Simulation summary

r²SCAN+U run on Fe2ScF9 (space group #164) finished: magnetic moment per atom = 0.00 Bohr magnetons per atom
r2SCAN meta-GGA run on Ca3Y5 (space group P4/mmm) finished: magnetic moment per atom = 0.00 Bohr magnetons per atom
r²SCAN+rVV10 run on Bi2MnTe4 (manganese bismuth telluride) (space group #12) finished: magnetic moment per atom = 0.00 Bohr magnetons per atom
r²SCAN+U run on La2NiInO6 (space group P21/c) finished: magnetic moment per atom = 0.10 Bohr magnetons per atom
r2SCAN meta-GGA run on Ti4MoCo (space group #65) finished: magnetic moment per atom = 0.53 Bohr magnetons per atom
r2SCAN meta-GGA run on CoRh3As4 (space group #6) finished: magnetic moment per atom = 0.15 Bohr magnetons per atom
r²SCAN+U run on Mg2Ti7O15 (space group #11) finished: magnetic moment per atom = 0.08 Bohr magnetons per atom
r²SCAN+rVV10 run on RbTiTe2 (space group #15) finished: magnetic moment per atom = 0.00 Bohr magnetons per atom
r2SCAN meta-GGA run on Ni3Pd2Se8 (space group #12) finished: magnetic moment per atom = 0.00 Bohr magnetons per atom
r²SCAN+rVV10 run on SrCa2PuTe4 (space group #10) finished: magnetic moment per atom = 0.74 Bohr magnetons per atom
r²SCAN+rVV10 run on CaPaBr6 (space group #12) finished: magnetic moment per atom = 0.12 Bohr magnetons per atom
r²SCAN+rVV10 run on LiTlOsCl6 (space group P-31c) finished: magnetic moment per atom = 0.00 Bohr magnetons per atom
r2SCAN meta-GGA run on GdGa2 (space group #191) finished: magnetic moment per atom = 0.00 Bohr magnetons per atom
r2SCAN meta-GGA run on LaCe2RhPd2Pb3 (space group Amm2) finished: magnetic moment per atom = 0.00 Bohr magnetons per atom
r²SCAN+rVV10 run on Na2NpO2Br4 (space group #12) finished: magnetic moment per atom = 0.00 Bohr magnetons per atom
r2SCAN meta-GGA run on Tl3PaF7 (space group #8) finished: magnetic moment per atom = 0.09 Bohr magnetons per atom